Calculated properties

When orthorhombic ZnPtCa2 (Amm2) is calculated with PET-OMat-S (machine-learned potential), the volume is 24.8 Å³/atom.
We ran SCAN on the trigonal SnAlSrH (11-20) surface (P3m1) (film thickness 8.9 Å) and found that its electron affinity is 3.48 eV.
When a (11-20) slab of Ge3C (with a thickness of about 7 Å) is calculated with PBE, the electron affinity is 4.28 eV.
We ran PET-OMAD-S (machine-learned potential) on orthorhombic Zr4AgZn (Cmmm) and found that its volume is 20.1 Å³/atom.